DFT (r2SCAN) run on CaYAuGa in P4mm finished: gallium electric field gradient (Vzz) = -0.40 ×10²¹ V/m², Ga-site field-gradient asymmetry parameter = 0.00, absolute value of the nuclear quadrupole coupling constant of gallium = 1.67 MHz, frequency of the uppermost Ga NQR line = 0.835 MHz
DFT (r2SCAN) run on LaAu2GaGe in P4/nmm finished: E_f = -0.73 eV/atom
DFT (r2SCAN) run on Ba2Au3Ge in Pmm2 finished: avg. Bader vol. (Ba) = 26.7 Å^3, avg. Bader vol. (Au) = 30.1 Å^3, avg. Bader vol. (Ge) = 25.6 Å^3
DFT (r2SCAN) run on Y3ONSe2 in C2/m finished: mh* (14° from a) = 0.79 m₀, hole effective mass along b = 1.1 m₀, valence-band hole effective mass at an angle of 14° to the reciprocal axis c* = 3.5 m₀
r2SCAN+U run on MnO(PO4) in C2/c finished: largest sphere-integrated spin magnetisation = 2.56 Bohr magnetons
DFT (r2SCAN) run on TiV2Mn3 in P4/mmm finished: local magnetic moment on Ti = -0.92 Bohr magnetons, local magnetic moment on V = -1.84 Bohr magnetons
r2SCAN+U run on ZnV2O(PO4)2 in Pnma finished: shear elastic modulus = 45.6 GPa, Young's modulus = 116 GPa, Poisson's ratio ν = 0.27, ρ_calc = 3.89 g cm⁻³, K = 58.1 GPa, AU = 2.9
DFT (r2SCAN) run on SrCa2Mg2 in P4/mbm finished: avg. Bader vol. (Sr) = 27.9 Å^3, avg. Bader vol. (Ca) = 19.9 Å^3, avg. Bader vol. (Mg) = 54.3 Å^3
r2SCAN+U run on CaFe2CmO6 in P-1 finished: M_tot = 0.00 μB per formula unit
DFT (r2SCAN) run on ScNiRhIr in Pmmm finished: average Bader charge of Sc = 1.59 e, average Bader charge of Ni = -0.10 e, average Bader charge of Rh = -0.57 e, average Bader charge of Ir = -0.93 e
r2SCAN+rVV10 run on La8As4PS3 in R-3m finished: avg. Bader vol. (La) = 22.8 Å^3, avg. Bader vol. (As) = 34.3 Å^3, avg. Bader vol. (P) = 32.7 Å^3, avg. Bader vol. (S) = 29.9 Å^3
DFT (r2SCAN) run on Zr6PtIn2 in P-62m finished: 5p-projected electron count per In site in the occupied bands = 2.5, occupied In 5p band center relative to the Fermi level = -1.99 eV
DFT (r2SCAN) run on Ag2GaAlO4 in I-4 finished: in-plane (ab) electron effective mass = 0.31 m₀, effective electron mass in the c direction = 0.32 m₀
DFT (r2SCAN) run on Sr8Ru3N8 in C2/m finished: largest sphere-integrated spin magnetisation = 0.48 Bohr magnetons
DFT (r2SCAN) run on TiAu4In in Pmmm finished: imaginary part of the interband dielectric function at 0.5 eV = 65, imaginary part of the interband dielectric function at 0.75 eV = 52, imaginary part of the interband dielectric function at 1 eV = 49, imaginary part of the interband dielectric function at 1.25 eV = 38, imaginary part of the interband dielectric function at 1.5 eV = 29, imaginary part of the interband dielectric function at 2 eV = 21
DFT (r2SCAN) run on LaBO3 in Cmcm finished: effective mass of holes in the c direction = 1.4 m₀, hole effective mass along b = 3.4 m₀, mh* (∥ a) = 14 m₀
r2SCAN+rVV10 run on Ba2NiRhBi4 in Amm2 (remark: metallic, and in good metals electrons carry most of the heat) finished: B/G = 2.31, longitudinal wave velocity = 3.15 km s⁻¹, sound velocity vT (shear mode) = 1.65 km s⁻¹, Debye velocity = 1.84 km s⁻¹, θD = 179 K, minimum lattice thermal conductivity κ_min = 0.38 W/m-K
r2SCAN+rVV10 run on LiTl2AuTe2 in Ibam finished: first-neighbor distance r(Li–Te) = 2.79 Å, first-neighbor distance r(Au–Te) = 2.88 Å, first-neighbor distance r(Tl–Te) = 3.34 Å
DFT (r2SCAN) run on Nd2TeO6 in P2_12_12_1 finished: second-order elastic constant C11 = 214 GPa, second-order elastic constant C12 = 95.3 GPa, second-order elastic constant C13 = 103 GPa, second-order elastic constant C22 = 199 GPa, second-order elastic constant C23 = 80.8 GPa, second-order elastic constant C33 = 193 GPa
r2SCAN+U run on orthorhombic YMnO3 in Pnma finished: me*[010] = 0.70 m₀, electron effective mass me* along the a direction = 3.7 m₀, effective electron mass in the c direction = 4.1 m₀
DFT (r2SCAN) run on La6RuIrAu2 in P21/c finished: Drude plasma energy ħΩ_p = 1.80 eV, Fermi velocity vF (rms) = 2.14 ×10⁵ m/s, figure of merit ρ0λ = 34.9 ×10⁻¹⁶ Ω m², min. plasma freq. = 1.76 eV, largest principal value of ωp = 1.84 eV, resistivity–mean free path product along the best axis = 33.3 ×10⁻¹⁶ Ω m²
r2SCAN+U run on Tl2MgCoF6 in Fm-3m finished: 6s-projected electron count per Tl site in the occupied bands = 1.9, barycentre of the filled part of the Tl 6s band referenced to the valence band edge Ev = -2.02 eV, 6p-projected electron count per Tl site in the occupied bands = 0.5, barycentre of the filled part of the Tl 6p band referenced to the valence band edge Ev = -3.73 eV, 3d-projected electron count per Co site in the occupied bands = 7.1, barycentre of the filled part of the Co 3d band referenced to the valence band edge Ev = -2.24 eV
r2SCAN+rVV10 run on Na3Ca3AlSb4 in P6_3mc finished: sodium electric field gradient (Vzz) = -1.01 ×10²¹ V/m², Na-site field-gradient asymmetry parameter = 0.77, absolute value of the nuclear quadrupole coupling constant of sodium = 2.53 MHz, frequency of the uppermost Na NQR line = 1.39 MHz, calcium electric field gradient (Vzz) = 0.77 ×10²¹ V/m², Ca-site field-gradient asymmetry parameter = 0.86
r2SCAN+U+rVV10 run on Ti3TeI4Br3 in P3m1 finished: DOS effective mass md* of the conduction band = 5.3 m₀, Nc at 300 K = 3.1e+20 per cm³, energy distance to the next-lowest conduction band with the same spin orientation = 0.02 eV, hole effective mass mh* = 3.0 m₀, hole density-of-states effective mass = 4.2 m₀, VB effective density of states at 300 K = 2.2e+20 per cm³
DFT (r2SCAN) run on K3Sr2TaO6 in C2/m finished: strontium electric field gradient (Vzz) = 9.68 ×10²¹ V/m², Sr-site field-gradient asymmetry parameter = 0.05, absolute value of the nuclear quadrupole coupling constant of strontium = 71.4 MHz, frequency of the uppermost Sr NQR line = 11.9 MHz, tantalum electric field gradient (Vzz) = 4.46 ×10²¹ V/m², Ta-site field-gradient asymmetry parameter = 0.28
DFT (r2SCAN) run on In4SnBi in Pmmn, 119Sn Mössbauer effect finished: Sn Mössbauer shift δ (w.r.t. CaSnO3 or SnO2) = 2.63 mm/s, Sn quadrupole splitting = -0.28 mm/s, tin electric field gradient (Vzz) = 3.27 ×10²¹ V/m², Sn-site field-gradient asymmetry parameter = 0.53
DFT (r2SCAN) run on Ba2BiCuO6 in I4/mmm finished: barium electric field gradient (Vzz) = 0.64 ×10²¹ V/m², Ba-site field-gradient asymmetry parameter = 0.00, absolute value of the nuclear quadrupole coupling constant of barium = 3.66 MHz, frequency of the uppermost Ba NQR line = 1.83 MHz, bismuth electric field gradient (Vzz) = -44.8 ×10²¹ V/m², Bi-site field-gradient asymmetry parameter = 0.00
r2SCAN+U run on ZnVO(PO4) in C2/c finished: average electron effective mass = 2.30 m₀
DFT (r2SCAN) run on Mn2NiSb6 in P-31m, 121Sb Mössbauer effect finished: isomer shift (IS) at the Sb site relative to InSb = -0.95 mm/s, Mössbauer quadrupole coupling of antimony = -6.97 mm/s, antimony electric field gradient (Vzz) = 15.9 ×10²¹ V/m², Sb-site field-gradient asymmetry parameter = 0.31
DFT (r2SCAN) run on CsK4GaO4 in Pbca finished: absolute value of the nuclear quadrupole coupling constant of gallium = 2.30 MHz, frequency of the uppermost Ga NQR line = 1.27 MHz
DFT (r2SCAN) run on MgIn5 in P-6m2 finished: imaginary part of the interband dielectric function at 3 eV = 2.9, imaginary part of the interband dielectric function at 5 eV = 0.82
r2SCAN+rVV10 run on Ca7As3N2 in Cmmm finished: electronic density of states at the Fermi level N(EF) = 0.39 per eV per atom